DFT results

rev-vdW-DF2 on r2SCAN+rVV10 geometries run on amorphous TiSi2O6, reaction Ti-O + H2O → Ti-OH + H-O of one molecule with one Ti-O bond, at one 1.81 Å bond picked as typical, with the attacked Ti bonded to 4 O, and the leaving O to 1 Si and 1 Ti at an angle of 155° to the bond (remark: barely checked against measurements; a learned potential made the glass; other bonds change too; probably about 0.2 eV too low, to judge by coupled cluster on molecules; the search is unsure in glasses with a metal; the attacked bond doesn't fully break) finished: activation energy relative to the molecule's lowest-energy state next to the bond = 0.80 eV
RPBE ΔSCF on r2SCAN+rVV10 geometries run on gaseous dichloro(methyl)aluminium (AlMeCl2), Al atom (bonded to C and 2 Cl), isolated molecule (remark: its lab check passed, but lacked some of these elements) finished: Al 2p3/2 binding energy shift relative to Al bonded to 3 Cl in gas-phase AlCl3 = -1.03 eV
B3LYP-D4/C-PCM run on second transition state in the aqueous cleavage of the Si-O bond of Si(OSiH3)2F-OSiH3 (a cluster model of SiO2) by F⁻ with NH4⁺, 3 further explicit waters, etchant at 1 mol/L, its parts already together, associative path; at this point: Si-O forms finished: interatomic distance r(Si-O) for the bond to the departing group = 1.720 Å, magnitude of the imaginary vibrational frequency = 61 cm^-1, Si-O distance (forming bond) = 2.943 Å, angle θ between the incipient bond and the bond to the leaving group (LG) = 89 degrees
r2SCAN-D4//ωB97X-D3(BJ) run on gas-phase dissociation TiF4(thf) → TiF4 + THF, thf: tetrahydrofuran (remark: not checked against measurements) finished: bond dissociation energy (BDE) at 0 K = 0.74 eV
BEEF-vdW on rev-vdW-DF2 geometries run on bare Co(0001) surface, ordered monolayer of the phosphonic acid C6H7O3P (R-PO(OH)2 → RPO3* + H2, R = phenyl), 4.76 molecules per nm², 2 per cell (remark: not checked against measurements) finished: reaction energy per molecule relative to the uncoated surface and gas-phase molecules (negative = favorable) = -1.26 eV, work function Φ of the uncoated substrate = 5.14 eV
ωB97M-V//ωB97X-D3(BJ) run on gaseous SnF2(NH2), name: amidodifluorotin (remark: a structure keeps a stray imaginary mode) finished: change in cation energy upon geometry optimization from the neutral structure = -0.90 eV
HISS run on V_N near the interface of coherently strained Al0.25Ga0.75N on GaN(0001), 4.2 Å into the GaN from interface 1, the Ga face, (0001), of GaN against Al0.25Ga0.75N, at a site bonded to 4 Ga (remark: one site in one model; shallow levels aren't counted) finished: energetically favoured charge state with EF at the top of the GaN valence band = 3 e, stable charge state for the Fermi level at the GaN conduction band minimum = -1 e
HSE06 (relaxed in HSE06) run on chlorine substituting for oxygen in amorphous indium gallium oxide with In:Ga = 3:1, at an O site originally bonded to In at 2.15 Å, In at 2.16 Å, In at 2.17 Å, In at 2.21 Å, Fermi level at the conduction band minimum, against ½Cl2 and ½O2 (remark: a learned potential made the glass; not checked against measurements; one site in one model) finished: defect formation energy, q = +1 = 2.62 eV, defect formation energy, q = -1 = 4.08 eV
B2GP-PLYP-D3(BJ)//ωB97X-D3(BJ) run on the gas-phase ion-pair formation e⁻ + Ir(EtCp)(CO)2 → Ir(CO)2⁻ + EtCp⁺ + e⁻ (remark: not checked against measurements; a ground state's spin is unsure) finished: thermochemical threshold at 0 K = 9.88 eV
optB88-vdW//r2SCAN+rVV10 run on non-crystalline HfO2 with 6.7 surface OH groups per square nanometer, reaction [C4H9S]* + MoCl5 → Cl* + [C4H9S]MoCl4 at a full inhibitor layer of butanethiol (bound by BuSH + OH* → C4H9S* + H2O; 3.3 per nm²), 1.19 nm² cell (remark: not checked against measurements; in the adsorbed product the ligand only bridges to the surface; one patch of a glass that a learned potential made) finished: energy change of reaction from isolated reactants to adsorbed products = -1.82 eV
r2SCAN ΔSCF run on amorphous indium gallium oxide with an atomic In:Ga ratio of 1:1, In atom (with a share of the trapped electrons; neighbours O at 2.08, 2.11 and 2.26 Å; nearest metal Ga at 2.65 Å; 3.22 Å from the defect) at interstitial H (charge -1; as a hydroxyl; nearest metals Ga at 2.5 Å, Ga at 2.5 Å, Ga at 2.5 Å, In at 2.5 Å and Ga at 3.1 Å) (remark: not checked against measurements; a learned potential made the glass; metals trap two of the electrons, and in HSE06 such forms are almost never as stable as charge +1; includes a lasting rearrangement of the glass; without the cell's charged background, about 0.2 eV higher per unit of positive charge) finished: In 3d BE shift vs. mean In BE of the defect-free film = -0.33 eV
r2SCAN+rVV10 run on SiMe3Cl adsorbed on fluorinated monoclinic ZrO2(-111), with 18.0 F per nm², coverage 0.75 per nm², intact (remark: the surface is metastable, as it has a lower form; a bond of the surface opens) finished: shortest Cl(adsorbate)-Zr(surface) bond length = 3.03 Å, largest change in Si-Cl bond length on adsorption = 0.064 Å, largest change in Si-C bond length on adsorption = -0.011 Å
r²SCAN run on low-density non-crystalline InGaZnO4 (mass density 5.53 g/cm³), O atom (bonded to 2 In and 1 Ga; 3.16 Å from the defect) at interstitial H (charge -1; as a hydroxyl; nearest metals Zn at 2.3 Å, In at 2.5 Å, In at 2.6 Å, In at 3.0 Å and Ga at 3.5 Å) (remark: such values missed their lab check; a learned potential made the glass; metals trap two of the electrons, and in HSE06 such forms are almost never as stable as charge +1; includes a lasting rearrangement of the glass) finished: C_Q(¹⁷O) = 4.27 MHz, quadrupolar asymmetry parameter ηQ = 0.19
HSE06 + Boltzmann transport with a constant mean free path run on La3Pd4Ge4 [Immm], r2SCAN structure, axes a < b < c (remark: not checked against measurements) finished: transverse ordinary magnetoresistance Δρ/ρ0 (three-axis mean, B × mean free path = 100 T·nm) = 3.0 %, transverse ordinary magnetoresistance Δρ/ρ0 (three-axis mean, B × mean free path = 1000 T·nm) = 73 %, longitudinal orbital magnetoresistance Δρ/ρ at Bℓ = 100 T nm, averaged over three axes = 1.1 %, longitudinal orbital magnetoresistance Δρ/ρ at Bℓ = 1000 T nm, averaged over three axes = 16 %
GGA-PBEsol run on wurtzite AlN with Li on 4.17% of the cation sites and P on 4.17% of the cation sites, stress-free, one quasi-random Al44Li2P2N48 cell (remark: the same calculation in r2SCAN+rVV10 missed its lab check) finished: kt2 (electromechanical coupling) = 7.8 %
PBE0-D3(BJ) on r2SCAN+rVV10 geometries run on fluorosilicate glass (SiOF) with 7% F (modelled as Si36F8O68), one Ne atom, at one cell's lowest site, centred 3.19 Å from the nearest atom of the undisturbed glass, closest contact Ne to O 3.19 Å (remark: not checked against measurements; the glass is a bond-switching model) finished: dissolution energy (referenced to the free gas, negative if favorable) = -0.09 eV